Calculated properties

The (10-10) surface of LiSnS2 [R-3m] (5.4 Å film) was studied in DFT-PBEsol, where its average DOS within approximately ±0.2 eV of the Fermi level equals 0.107 states/eV per atom.
Within HSEsol, rhombohedral B3V [R-3m] is found to have an average DOS within approximately ±0.2 eV of the Fermi level of 0.108 states/eV per atom.
The (110) surface of TiPdCuIn [F-43m] (4.4 Å film) was studied in DFT-HSE06, where its average DOS within approximately ±0.2 eV of the Fermi level equals 0.549 states/eV per atom.
Within DFT-PBEsol, the (100) surface of RuO2 [P42/mnm] (4.5 Å film) is found to have an average DOS within approximately ±0.2 eV of the Fermi level of 0.937 states/eV per atom.
Within DFT-HSE06, the orthorhombic CrW (001) surface [Imma] (d_slab = 12.8 Å) is found to have an average DOS within approximately ±0.2 eV of the Fermi level of 0.489 states/eV per atom.
Within vdW-DF-cx, the monoclinic Au8SnZn2 (100) surface [C2/m] (d_slab = 21.2 Å) is found to have an average DOS within approximately ±0.2 eV of the Fermi level of 0.270 states/eV per atom.
The (100) surface of FePd6Zn5 [C2/m] (6.5 Å film) was studied in BEEF-vdW, where its average DOS within approximately ±0.2 eV of the Fermi level equals 0.462 states/eV per atom, its spin polarization ratio near the Fermi energy equals -32.19 % and its maximum spin magnetic moment on a single atom equals 3.085 μB.
Within DFT-r2SCAN, the tetragonal Ag2Al4Ni (100) surface [I4mm] (d_slab = 4.3 Å) is found to have an average DOS within approximately ±0.2 eV of the Fermi level of 0.444 states/eV per atom.
Within WC, the trigonal In2Te (0001) surface [P-3m1] (d_slab = 11.0 Å) is found to have an average DOS within approximately ±0.2 eV of the Fermi level of 0.394 states/eV per atom.
the tetragonal Ga2LaPdRh (100) surface [P4/nmm] (d_slab = 6.5 Å) was studied in vdW-DF3-opt2, where its average DOS within approximately ±0.2 eV of the Fermi level equals 0.730 states/eV per atom.
Within optB86b-vdW, rhombohedral AlLa2Pd6 [R-3m] is found to have an average DOS within approximately ±0.2 eV of the Fermi level of 0.337 states/eV per atom.
the rhombohedral Co2Sb3 (10-11) surface [R-3c] (d_slab = 7.9 Å) was studied in DFT-HSE06, where its average DOS within approximately ±0.2 eV of the Fermi level equals 0.567 states/eV per atom.
the tetragonal AlLa2Mg (110) surface [P4/mmm] (d_slab = 8.0 Å) was studied in DFT (LDA) (remark: doubtful: the cells may differ in a second way, such as a distortion that only some of them made, so their differences needn't come from the stated change), where its average DOS within approximately ±0.2 eV of the Fermi level equals 1.024 states/eV per atom.
Within DFT-r2SCAN, the monoclinic Hf6N5 (110) surface [C2/m] (d_slab = 9.1 Å) is found to have an average DOS within approximately ±0.2 eV of the Fermi level of 0.411 states/eV per atom.
Within DFT-HSE06, the orthorhombic Mo2RhTa3 (010) surface [Cmmm] (d_slab = 20.1 Å) is found to have an average DOS within approximately ±0.2 eV of the Fermi level of 0.469 states/eV per atom.
the monoclinic AuCa2Pt (110) surface [P21/m] (d_slab = 10.2 Å) was studied in HISS, where its average DOS within approximately ±0.2 eV of the Fermi level equals 0.296 states/eV per atom.